[DFT-r2SCAN] TiP-type ZrAs in P63/mmc (remark: without LO-TO splitting): maximum zone-center phonon frequency (no LO-TO splitting) = 259 cm-1
[r²SCAN+rVV10] Cs5As2Br12 in R-3m (remark: without LO-TO splitting): maximum zone-center phonon frequency (no LO-TO splitting) = 218 cm-1
[DFT-r2SCAN] tetragonal ordered Hg0.5Zn0.5S in No. 115 (remark: without LO-TO splitting): maximum zone-center phonon frequency (no LO-TO splitting) = 301 cm-1
[DFT-r2SCAN] tetragonal Ag2BeGeO4 in No. 82 (remark: without LO-TO splitting): maximum zone-center phonon frequency (no LO-TO splitting) = 809 cm-1
[r²SCAN+U] orthorhombic Ba4MnRuO8 in No. 65 (remark: without LO-TO splitting): maximum zone-center phonon frequency (no LO-TO splitting) = 684 cm-1
[r²SCAN+U] orthorhombic SrMn6O11 in No. 36 (remark: without LO-TO splitting): maximum zone-center phonon frequency (no LO-TO splitting) = 679 cm-1
[DFT-r2SCAN] cubic ordered SrHf0.5Ti0.5O3 in No. 225 (remark: has imaginary modes; without LO-TO splitting): maximum zone-center phonon frequency (no LO-TO splitting) = 861 cm-1
[r²SCAN+rVV10] Cd8Te7Se in F-43m (remark: without LO-TO splitting): maximum zone-center phonon frequency (no LO-TO splitting) = 162 cm-1
[DFT-r2SCAN] cubic MgZrIrAl in No. 216 (remark: without LO-TO splitting): maximum zone-center phonon frequency (no LO-TO splitting) = 338 cm-1
[DFT-r2SCAN] double perovskite barium lutetium tantalate (remark: has imaginary modes; without LO-TO splitting): maximum zone-center phonon frequency (no LO-TO splitting) = 825 cm-1
[DFT-r2SCAN] cubic Li2PdGa in No. 216 (remark: without LO-TO splitting): maximum zone-center phonon frequency (no LO-TO splitting) = 421 cm-1
[DFT-r2SCAN] Heusler Fe2VGa (remark: without LO-TO splitting): maximum zone-center phonon frequency (no LO-TO splitting) = 271 cm-1
[DFT-r2SCAN] monoclinic Cu3GaAl2Se6 in No. 5 (remark: without LO-TO splitting): maximum zone-center phonon frequency (no LO-TO splitting) = 373 cm-1
[r²SCAN+rVV10] trigonal GeSiSe3 in No. 162 (remark: without LO-TO splitting): maximum zone-center phonon frequency (no LO-TO splitting) = 511 cm-1
[DFT-r2SCAN] monoclinic Sr2YZrO6 in No. 14 (remark: without LO-TO splitting): maximum zone-center phonon frequency (no LO-TO splitting) = 700 cm-1
[r²SCAN+U] Ba2CoF6 in P-1 (remark: without LO-TO splitting): maximum zone-center phonon frequency (no LO-TO splitting) = 479 cm-1
[r²SCAN+rVV10] monoclinic Hg2O(NO3) in No. 14 (remark: without LO-TO splitting): maximum zone-center phonon frequency (no LO-TO splitting) = 1393 cm-1
[DFT-r2SCAN] tetragonal Na3OsH7 in No. 136 (remark: without LO-TO splitting): maximum zone-center phonon frequency (no LO-TO splitting) = 2188 cm-1
[r²SCAN+rVV10] tetragonal ordered In0.5Ga0.5Sb in No. 122 (remark: without LO-TO splitting): maximum zone-center phonon frequency (no LO-TO splitting) = 217 cm-1
[DFT-r2SCAN] Ca2BiScO6 in P21/c (remark: without LO-TO splitting): maximum zone-center phonon frequency (no LO-TO splitting) = 678 cm-1
[DFT-r2SCAN] trigonal Ca3SeS2 in No. 164 (remark: without LO-TO splitting): maximum zone-center phonon frequency (no LO-TO splitting) = 311 cm-1
[DFT-r2SCAN] monoclinic Sr2Ti4O9F2 in No. 12 (remark: without LO-TO splitting): maximum zone-center phonon frequency (no LO-TO splitting) = 903 cm-1
[DFT-r2SCAN] tetragonal Al2MoO6 in No. 136 (remark: without LO-TO splitting): maximum zone-center phonon frequency (no LO-TO splitting) = 872 cm-1
[r²SCAN+U] monoclinic ZnScMo3O8 in No. 9 (remark: without LO-TO splitting): maximum zone-center phonon frequency (no LO-TO splitting) = 737 cm-1